| Crystal | Case | Method | Remark | Electronic part (gas phase) of the Gibbs activation barrier at 25 °C [kJ/mol] | Solvation part of ΔG_act (continuum model, T = 25 °C) [kJ/mol] | ZPE part of the Gibbs barrier (25 °C) [kJ/mol] | ΔH‡_thermal (25 °C, excl. ZPE) [kJ/mol] | Contribution of the entropy of activation to ΔG‡ at 25 °C (−TΔS‡) [kJ/mol] |
|---|---|---|---|---|---|---|---|---|
| In-O scission by HOAc (aqueous, In₂O₃ modeled as the cluster In(OH)₂(H₂O)-OIn(OH)₂(H₂O)) | 3 additional explicit water molecules, 1 M etchant, pathway in which the metal first binds the incoming group | ωB97M-V/SMD//B3LYP-D4 | this method missed its lab check; the metal has fewer neighbors than in many solids, so may react far more easily than its film; the metal may hold too few waters; ωB97M-V's barriers on metals are below measured ones; forms with a further bridge, which can be much lower, were left out | 7.0 | 15.0 | 11.9 | -4.5 | 8.4 |
| the aqueous cleavage of the Ge-Ge bond of Ge(GeH3)2(OH)-GeH3 (a cluster model of germanium) by water (helped by NH3) | 3 further explicit waters, etchant at 1 mol/L, associative path | ωB97M-V/SMD//B3LYP-D4 | this method missed its lab check; ωB97M-V's barriers for Ge and SiGe are far above those from measured etch rates | 77.5 | -13.6 | -3.9 | -2.6 | 60.5 |
| SiH₂(OH)–AsH₂ cluster model of As-doped silicon with its Si–As bond cleaved by NH₂O⁻ in aqueous solution | associative pathway, 3 additional explicit waters, etchant concentration 1 mol/L | ωB97M-V/SMD//B3LYP-D4 | this method missed its lab check | 22.1 | 8.6 | -1.9 | -3.4 | 8.9 |
| HF-induced splitting of Si(OH)F₂-OSiH₃ (SiO₂ model cluster) at its Si–O bond under aqueous conditions | associative pathway, 2 additional explicit waters, etchant concentration 1 mol/L | ωB97M-V/SMD//B3LYP-D4 | this method missed its lab check | -19.2 | -2.7 | 6.0 | -2.4 | 53.6 |
| the aqueous cleavage of the Si-Si bond of SiH2(NH2)-SiH3 (a cluster model of silicon-rich nitride) by F⁻ | 3 further explicit waters, etchant at 1 mol/L, associative path | ωB97M-V/SMD//B3LYP-D4 | this method missed its lab check | -39.3 | 32.9 | 14.9 | -5.3 | 63.6 |
| silicon-germanium bond oxidation by an aqueous etchant of H₂O₂ plus NH₃ in the Si(GeH₃)₂(OH)-GeH₃ cluster used to model SiGe | nonconcerted oxidation, 3 additional explicit H₂O, 1 M preformed etchant complex | ωB97M-V/SMD//B3LYP-D4 | this method missed its lab check; ωB97M-V's barriers for Ge and SiGe are far above those from measured etch rates | 42.7 | -49.1 | 13.1 | -3.2 | 65.2 |
| aqueous oxidation of the Si-As bond of SiF3-AsH2 (a cluster model of arsenic-doped silicon) by peracetic acid | reactants plus 3 explicit H2O, etchant conc. 1 M, multistep oxidative route | ωB97M-V/SMD//B3LYP-D4 | this method missed its lab check | 16.0 | -6.8 | 3.4 | -0.9 | 56.8 |
| rupture of the silicon–carbon bond of the low-k organosilicate model compound Si(OH)F₂-CH₃ by H₃PO₄ in an aqueous medium | associative pathway, 3 additional explicit waters, etchant concentration 1 mol/L | ωB97M-V/SMD//B3LYP-D4 | this method missed its lab check | 39.7 | 60.2 | 4.4 | -6.4 | 68.1 |
| aqueous-phase rupture of the Si–O linkage by the OH⁻ ion in hafnium silicate modeled as the cluster SiF₃-OHf(OH)₃ | associative pathway, 3 additional explicit waters, etchant concentration 1 mol/L | ωB97M-V/SMD//B3LYP-D4 | this method missed its lab check; the metal has fewer neighbors than in many solids, so may react far more easily than its film; the metal may hold too few waters; forms with a further bridge, which can be much lower, were left out | 29.3 | 22.4 | -12.9 | -5.3 | 10.8 |
| HF-induced splitting of YCl₂(H₂O)-OY(OH)₂(H₂O) (Y₂O₃ model cluster) at its Y–O bond under aqueous conditions | 3 additional explicit water molecules, 1 M etchant, pathway in which the metal first binds the incoming group | ωB97M-V/SMD//B3LYP-D4 | this method missed its lab check; another path, with a much lower barrier, may be taken instead; the metal has fewer neighbors than in many solids, so may react far more easily than its film; the metal may hold too few waters; ωB97M-V's barriers on metals are below measured ones; forms with a further bridge, which can be much lower, were left out | 34.5 | 20.6 | -3.7 | -4.5 | 7.8 |
| H₃PO₄-induced splitting of MoO₂(OH)-OMoO₂OH (MoO₃ model cluster) at its Mo–O bond under aqueous conditions | 1 further explicit water, [etchant] = 1 M, path with the metal binding the incoming group first | ωB97M-V/SMD//B3LYP-D4 | this method missed its lab check; the metal has fewer neighbors than in many solids, so may react far more easily than its film; the metal may hold too few waters; ωB97M-V's barriers on metals are below measured ones; forms with a further bridge, which can be much lower, were left out | 32.5 | 29.8 | -20.4 | 0.0 | -1.5 |
| Si-N bond scission by aqueous H₃PO₄ in Si(NH₂)₂(OH)-NHSiH₃ (a model cluster for Si3N4) | etchant 1 mol dm⁻³, 1 additional explicit solvent water, associative mechanism | ωB97M-V/SMD//B3LYP-D4 | this method missed its lab check; probably overstates the barrier, as another protonated group would leave first; ωB97M-V's Si-N barriers are far below those from measured etch rates | 5.4 | 46.0 | -13.8 | -2.8 | 5.9 |